{"formula": "HfNb2Te2", "sg": "I4/mmm", "xc": "r2SCAN+rVV10", "interband ε2 (3 eV)": 13, "interband ε2 (5 eV)": 12}
{"formula": "rutile TiO2", "sg": "P42/mnm", "xc": "r2SCAN", "bulk over shear modulus": 1.96, "longitudinal sound speed [km/s]": 9.63, "transverse sound speed [km/s]": 5.31, "mean sound speed [km/s]": 5.91, "Debye temperature [K]": 806, "minimum lattice thermal conductivity [W/(m K)]": 2.4, "experiment": "longitudinal speed of sound = 9.26 km/s (rutile, polycrystal, Hill average from single-crystal data), transverse speed of sound = 5.137 km/s (rutile, single crystal, 298 K, Hill average from single-crystal constants, ultrasonic pulse), Debye temperature = 760 K (rutile)"}